Computed values

According to r2SCAN, HfCu₂Ga₂ intermetallic [I4/mmm] has a calculated E_g (with SOC) of 0.00 eV.

At the r2SCAN level, Y3Ga2Sn2 [Immm] shows a calculated E_g (with SOC) of 0.00 eV.

According to HSE06, Y6C2Te3Se [C2/m] has a calculated E_g (with SOC) of 0.00 eV.

According to r2SCAN, Ti₂Au₈Zn intermetallic [C2/m] has a calculated E_g (with SOC) of 0.00 eV.